DFT results

Calculations on CaMgTl2Cl6 (R-3, no. 148) with GAM yield a reciprocal of the direction-averaged inverse hole effective mass of 2.336 mₑ.
With r2SCAN+D4, we obtain for RbK4CuO2Se (P4/mmm, no. 123) (remark: doubtful) a reciprocal of the direction-averaged inverse hole effective mass of 3.484 mₑ.
Calculations on LaHS2 (P21/m, no. 11) with LDA (remark: doubtful) yield a reciprocal of the direction-averaged inverse hole effective mass of 0.746 mₑ.
With PBEsol, we obtain for Pb3CdSTe3 (R3m, no. 160) a reciprocal of the direction-averaged inverse hole effective mass of 0.242 mₑ, a Voigt–Reuss–Hill shear modulus of 20.64 GPa, an aggregate Young's modulus Y (VRH) of 54.57 GPa, a stiffness matrix element C11 of 78.52 GPa and a stiffness matrix element C12 of 36.69 GPa.